Simulation summary

fluorine-doped cubic SrTiO3 (space group Pm-3m), 4.17% O-site substitution, 2.1×10²¹ cm⁻³ (without spin-orbit coupling, periodic arrangement of neutral dopant atoms, undoped bulk r2SCAN cell dimensions) was studied in TASK on r2SCAN geometries (remark: the same calculation in HSE06 missed its lab check; forms that distort the whole host were lower), where its optical effective mass m*_opt from rigidly filling the undoped host's conduction band with as many electrons equals 0.803 m₀ and its rigid-band unscreened plasma energy of the pristine host at equal electron density equals 1.90 eV.
an Li atom inserted into amorphous W36Si14N50 (initial guess: largest voids, structure relaxed, mean across sites) was studied in r2SCAN (remark: a learned potential made the glass), where its QB(Li), relaxed site equals 0.90 e, its Bader volume of Li at rest equals 3.5 Å^3, its magnetic moment of Li at its equilibrium site equals 0 μB and its separation of the lithium atom from its closest neighbor in the relaxed state equals 2.06 Å.